Computed values

With SCAN+rVV10, we obtain for Ir2AgPt3Ni2Al8 (Amm2) (remark: doubtful: it includes the strain energy of another functional's geometry) an energy of mixing from IrPt2NiAl4 and IrAg2NiAl4 in the I4mm structure of 20.43 meV/atom. Calculations on Ir₂Ag₃PtNi₂Al₈ (Amm2) with SCAN+rVV10 (remark: doubtful: it includes the strain energy of another functional's geometry) yield an energy of mixing from IrPt2NiAl4 and IrAg2NiAl4 in the I4mm structure of -9.536 meV/atom.